{"formula": "Ni4GeSi3", "sg": "Pm", "case": "As-on-Si substitution (As_Si) (site 1 of 3), 1/12 substitution", "xc": "DFT (PBE)", "substitutional energy [eV]": 0.6}
{"formula": "LaRu3Si2", "sg": "P6/mmm", "case": "Ba-on-La substitution (Ba_La), 1/6 substitution", "xc": "RPBE", "remark": "doubtful: it includes the strain energy of another functional's geometry", "substitutional energy [eV]": 2.2}
{"formula": "ScInN2", "sg": "P4/mmm", "case": "Co-on-In substitution (Co_In), 1/8 substitution", "xc": "DFT (PBEsol)", "substitutional energy [eV]": 0.9}
{"formula": "CdHgSeTe", "sg": "R3m", "case": "As-on-Se substitution (As_Se), 1/7 substitution", "xc": "PBE+D3", "remark": "doubtful: it includes the strain energy of another functional's geometry", "substitutional energy [eV]": 1.4}
{"formula": "IrRh2Sn", "sg": "I4/mmm", "case": "Ru-on-Ir substitution (Ru_Ir), 1/8 substitution", "xc": "DFT (PBEsol)", "substitutional energy [eV]": 0.0}
{"formula": "Al4PAs2Sb", "sg": "P-42m", "case": "N-on-P substitution (N_P), 1/8 substitution", "xc": "SevenNet-0 (machine-learned potential)", "substitutional energy [eV]": 0.4}
{"formula": "Mo2S3Se", "sg": "P3m1", "case": "P-on-S substitution (P_S) (site 1 of 3), 1/12 substitution", "xc": "PET-OMAD-S+D3(BJ) (machine-learned potential)", "substitutional energy [eV]": 1.5}
{"formula": "MgCdZnO3", "sg": "P1", "case": "Br substituting for O (next to 1 Cd and 3 Mg), 1 in 12", "xc": "DFT (PBEsol)", "substitutional energy [eV]": 2.9}
{"formula": "In4AsN3", "sg": "P-43m", "case": "Sn substituting for N, 1 in 12", "xc": "DFT (LDA)", "remark": "doubtful: it includes the strain energy of another functional's geometry", "substitutional energy [eV]": 1.1}
{"formula": "rock-salt LiCl", "case": "Se-on-Cl substitution (Se_Cl), 1/27 substitution", "xc": "PBE+D4", "remark": "doubtful: it includes the strain energy of another functional's geometry", "substitutional energy [eV]": 3.7}
{"formula": "Ta2WMoP4", "sg": "Amm2", "case": "As-on-P substitution (As_P) (next to 1 Mo, 4 Ta and 1 W), 1/12 substitution", "xc": "DFT (r2SCAN)", "substitutional energy [eV]": 1.0}
{"formula": "HfTi3C2N2", "sg": "Pm", "case": "Nb-on-Ti substitution (Nb_Ti) (site 3 of 3), 1/12 substitution", "xc": "r²SCAN+SOC", "remark": "doubtful: it includes the strain energy of another functional's geometry", "substitutional energy [eV]": 1.1}